Calculated properties

| Crystal | Symmetry | Method | Average distance d_avg from Tl to the 7 nearest atoms [Å] |
|---|---|---|---|
| TlSeO3F | P21/m, no. 11 | r2SCAN meta-GGA | 2.286 |
| Tl2Li3I5 | C2/m, no. 12 | HSE06 hybrid DFT | 3.616 |